Q: What does r2SCAN on HSE06 geometries give for F on O's site next to Fe on Ga's site in beta-Ga2O3 (C2/m) (charge 0, spin 2, on the O site with 3 Ga at a mean 1.91 Å and the Ga site with 6 O at a mean 2.00 Å, about C1 symmetry, nucleus: O with 2 Ga at 1.80 to 1.90 Å and 1 Fe at 2.06 Å, 2.06 Å from the atom with the most spin) (remark: in a test radical the isotropic part was over 25% off the all-electron value)?
A: The a$_{iso}$(¹⁷O) is -12.9 MHz and the ¹⁷O anisotropic hfi parameter (A∥ − a)/2 is -1.88 MHz.

Task: estimate the PBEsol on HSE06 geometries result for a Re$_\text{Al}$ center in corundum (Al$_2$O$_3$) (charge +2, spin 1, about C1 symmetry, nucleus: O with 1 Re at 1.88 Å and 3 Al at 1.89 to 2.12 Å, 1.88 Å from the atom with the most spin).
Answer: a$_{iso}$(¹⁷O) 0.47 MHz, ¹⁷O anisotropic hfi parameter (A∥ − a)/2 -5.79 MHz, eQV_zz/h at the ¹⁷O nucleus -2.09 MHz and Voronoi atomic spin population ρ 0.096 electrons

Task: estimate the r2SCAN on HSE06 geometries result for the V$_\text{O}$–Nb$_\text{Zr}$ complex in monoclinic O$_2$Zr (charge -1, spin 1, on the O site with 4 Zr at a mean 2.21 Å, about C1 symmetry, nucleus: O with 2 Zr at 2.01 to 2.09 Å and 1 Nb at 2.14 Å, 2.14 Å from the atom with the most spin) (remark: in a test radical the isotropic part was over 25% off the all-electron value).
Answer: a$_{iso}$(¹⁷O) -1.37 MHz and ¹⁷O anisotropic hfi parameter (A∥ − a)/2 -1.38 MHz

Task: estimate the r2SCAN on HSE06 geometries result for Ag on Zn's site next to a vacancy of O in wurtzite ZnO (P63mc) (charge +2, spin 1/2, about Cs symmetry, nucleus: O with 4 Zn at 1.90 to 2.08 Å, 3.02 Å from the atom with the most spin) (remark: in a test radical the isotropic part was over 25% off the all-electron value).
Answer: a$_{iso}$(¹⁷O) -12.4 MHz and ¹⁷O anisotropic hfi parameter (A∥ − a)/2 -2.25 MHz

Q: What does r2SCAN on HSE06 geometries give for the Ga$_\text{Mg}$–F$_\text{O}$ complex in rocksalt MgO (charge +1, spin 1/2, about C4v symmetry, nucleus: O with 1 Ga at 1.94 Å and 5 Mg at 2.15 Å, 1.94 Å from the atom with the most spin) (remark: this charge is never the stable one; in a test radical the isotropic part was over 25% off the all-electron value)?
A: The a$_{iso}$(¹⁷O) is -27.8 MHz and the ¹⁷O anisotropic hfi parameter (A∥ − a)/2 is -3.53 MHz.

Q: What does DD-PBE0 on HSE06 geometries give for the Ti$_\text{Hf}$–Sc$_\text{Hf}$ complex in ferroelectric orthorhombic HfO$_2$ (charge 0, spin 1/2, about C1 symmetry, nucleus: O with 1 Ti at 2.03 Å and 2 Hf at 2.08 to 2.16 Å, 2.56 Å from the atom with the most spin) (remark: a lower, rearranged state exists; the electron may be partly the host's own)?
A: The a$_{iso}$(¹⁷O) is -9.74 MHz, the ¹⁷O anisotropic hfi parameter (A∥ − a)/2 is -12.1 MHz, the eQV_zz/h at the ¹⁷O nucleus is -1.61 MHz and the Voronoi atomic spin population ρ is 0.070 electrons.

Task: estimate the r2SCAN on HSE06 geometries result for Sn on Hf's site in HfSiO4 (I41/amd) (charge -1, spin 1/2, about D2d symmetry, nucleus: O with 1 Si at 1.61 Å, 1 Hf at 2.17 Å and 1 Sn at 2.20 Å, 2.2 Å from the atom with the most spin, mean of 4 alike) (remark: this charge is never the stable one; in a test radical the isotropic part was over 25% off the all-electron value).
Answer: a$_{iso}$(¹⁷O) -106 MHz and ¹⁷O anisotropic hfi parameter (A∥ − a)/2 -9.89 MHz

Q: What does PBEsol on HSE06 geometries give for the Hf$_\text{Si}$–Al$_\text{Si}$ complex in low quartz (O$_2$Si) (charge 0, spin 1/2, about C1 symmetry, nucleus: O with 2 Si at 1.61 to 1.62 Å, 4.75 Å from the atom with the most spin) (remark: HSE06, which gave the structure, may spread the hole too far)?
A: The a$_{iso}$(¹⁷O) is -0.17 MHz, the ¹⁷O anisotropic hfi parameter (A∥ − a)/2 is -8.02 MHz, the eQV_zz/h at the ¹⁷O nucleus is -4.60 MHz and the Voronoi atomic spin population ρ is 0.048 electrons.

Task: estimate the HSE06 hybrid DFT result for a Ge$_\text{La}$ center in hexagonal La$_2$O$_3$ (charge 0, spin 1/2, about C3v symmetry, nucleus: O with 1 Ge at 1.93 Å and 3 La at 2.51 to 2.56 Å, 1.93 Å from the atom with the most spin, mean of 3 alike) (remark: this charge is never the stable one).
Answer: a$_{iso}$(¹⁷O) -101 MHz, ¹⁷O anisotropic hfi parameter (A∥ − a)/2 -20.2 MHz, eQV_zz/h at the ¹⁷O nucleus -4.63 MHz, EFG asymmetry (V$_{xx}$ − V$_{yy}$)/V$_{zz}$ 0.07, Voronoi atomic spin population ρ 0.139 electrons and l = 0 projected spin population in the atom's PAW sphere 0.012 electrons

Q: What does HSE06 hybrid DFT give for an Al$_\text{Y}$ center in C-type O$_3$Y$_2$ (charge +2, spin 1, on the Y site with 6 O at a mean 2.28 Å, about C2 symmetry, nucleus: O with 3 Y at 2.24 to 2.34 Å, with the most spin, mean of 2 alike)?
A: The a$_{iso}$(¹⁷O) is -20.9 MHz, the ¹⁷O anisotropic hfi parameter (A∥ − a)/2 is -60.4 MHz, the eQV_zz/h at the ¹⁷O nucleus is -14.6 MHz, the EFG asymmetry (V$_{xx}$ − V$_{yy}$)/V$_{zz}$ is 0.07, the Voronoi atomic spin population ρ is 0.817 electrons and the l = 0 projected spin population in the atom's PAW sphere is 0.011 electrons.

Q: What does PBEsol on HSE06 geometries give for Al on Zr's site next to W on Hf's site in HfZrO4 (Pc) (polar orthorhombic phase, Hf and Zr in alternate (001) planes, charge +2, spin 1/2, about C1 symmetry, nucleus: O with 1 Al at 1.99 Å, 1 Zr at 2.06 Å and 1 Hf at 2.16 Å, 2.35 Å from the atom with the most spin)?
A: The a$_{iso}$(¹⁷O) is -28.7 MHz, the ¹⁷O anisotropic hfi parameter (A∥ − a)/2 is -38.6 MHz, the eQV_zz/h at the ¹⁷O nucleus is -3.21 MHz and the Voronoi atomic spin population ρ is 0.248 electrons.

Q: What does r2SCAN on HSE06 geometries give for a Co$_\text{Ti}$ center in anatase O$_2$Ti (charge +2, spin 3/2, about C1 symmetry, nucleus: O with 1 Co at 1.78 Å and 2 Ti at 2.20 to 2.38 Å, 1.78 Å from the atom with the most spin) (remark: a lower, rearranged state exists; in a test radical the isotropic part was over 25% off the all-electron value)?
A: The a$_{iso}$(¹⁷O) is -31.4 MHz and the ¹⁷O anisotropic hfi parameter (A∥ − a)/2 is -32.0 MHz.